Computed values

| Compound | Space group | Method | Result |
|---|---|---|---|
| Cs2As2N | Fmmm | DFT (PBE) | heat of formation -0.15 eV per atom |
| Ag4Hf3S8 | P4332 | r2SCAN meta-GGA | ε_inf 8.11; lowest optical phonon frequency -21 cm^-1; ω_max(Γ) with LO–TO splitting 357 cm^-1 |